Computed values

r²SCAN+rVV10 predicts that Au2BaSiTe4 (space group I222) has a net magnetic moment μ of 0.0 μ_B/atom.
r²SCAN+rVV10 gives Al2MgSiAs4 (space group I-4) a net magnetic moment μ of 0.0 μ_B/atom.
r2SCAN meta-GGA predicts that Zn2MgSrO4 (space group Pmn21) has a net magnetic moment μ of 0.0 μ_B/atom.
r²SCAN+rVV10 gives glaserite-type Mo2NaK3O8 (space group P-3m1) a net magnetic moment μ of 0.0 μ_B/atom.
r2SCAN meta-GGA gives MnNa6O4 (space group P63mc) a net magnetic moment μ of 0.0 μ_B/atom.
r2SCAN meta-GGA predicts that Os15PtSi16 (space group R3) has a net magnetic moment μ of 0.0 μ_B/atom.
r2SCAN meta-GGA gives ReWSi2 (space group P-6m2) a net magnetic moment μ of 0.0 μ_B/atom.
r²SCAN+rVV10 gives Sn2Au3Sb (space group P63/mmc) a net magnetic moment μ of 0.0 μ_B/atom.
r²SCAN+U gives TlFeO2 (space group Pnma) a net magnetic moment μ of 0.0 μ_B/atom.
r2SCAN meta-GGA predicts that Ca2Na5SF2 (space group P-3m1) has a net magnetic moment μ of 0.0 μ_B/atom.
r2SCAN meta-GGA predicts that FeTcV2 (space group Fm-3m) has a net magnetic moment μ of 0.2 μ_B/atom.
r²SCAN+U gives Cu4O3 (space group I41/amd) a net magnetic moment μ of 0.0 μ_B/atom.
r²SCAN+U predicts that Co2CaSb2O8 (space group Cmc21) has a net magnetic moment μ of 0.0 μ_B/atom.
HSE06 hybrid DFT gives Ca6C3N2 (space group Ibca) a net magnetic moment μ of 0.0 μ_B/atom.
vdW-DF-cx predicts that Pd2K4PoSe2S (space group Pmm2) has a net magnetic moment μ of 0.0 μ_B/atom.
r²SCAN+U gives ZnMnIn4O8 (space group F-43m) a net magnetic moment μ of 0.0 μ_B/atom.
r2SCAN meta-GGA predicts that Sc4NiN3 (space group P4/nmm) (remark: the magnetic order is undecided) has a net magnetic moment μ of 0.1 μ_B/atom.
HSE06 hybrid DFT predicts that Ba3MnO8P (space group R3m) has a net magnetic moment μ of 0.0 μ_B/atom.
r²SCAN+U predicts that Ni15Ge2O19 (space group P-31m) (remark: the magnetic order is undecided) has a net magnetic moment μ of 0.2 μ_B/atom.
r2SCAN meta-GGA gives Ru3RhSi4 (space group Im-3m) a net magnetic moment μ of 0.0 μ_B/atom.
HSE06 hybrid DFT predicts that TiZn3Ge2N6 (space group Pna21) has a net magnetic moment μ of 0.0 μ_B/atom.
r2SCAN meta-GGA predicts that Ga2MgGeSb4 (space group I-4) has a net magnetic moment μ of 0.0 μ_B/atom.
r2SCAN meta-GGA gives Be4Ti3Si4 (space group Immm) (remark: the magnetic order is undecided) a net magnetic moment μ of 0.1 μ_B/atom.
r2SCAN meta-GGA gives Pt2MgBaO6 (space group Cmcm) a net magnetic moment μ of 0.0 μ_B/atom.
r2SCAN meta-GGA gives Hg2WO5 (space group P1) a net magnetic moment μ of 0.0 μ_B/atom.
r²SCAN+rVV10 gives InSbSeS2 (space group Pnma) a net magnetic moment μ of 0.0 μ_B/atom.
HSE06 hybrid DFT gives delafossite AlAuO2 (space group R-3m) a net magnetic moment μ of 0.0 μ_B/atom.
r2SCAN meta-GGA gives Cu2LiSi3P3S3 (space group P31m) a net magnetic moment μ of 0.0 μ_B/atom.
r²SCAN+rVV10 predicts that InRbSb4 (space group C2) has a net magnetic moment μ of 0.0 μ_B/atom.
r2SCAN meta-GGA predicts that Al6Be6C3Se5S4 (space group P1) has a net magnetic moment μ of 0.0 μ_B/atom.
r2SCAN meta-GGA gives V5ScC6 (space group C2/m) a net magnetic moment μ of 0.0 μ_B/atom.
r2SCAN meta-GGA gives Mg6Ca3Si5 (space group P63/m) a net magnetic moment μ of 0.0 μ_B/atom.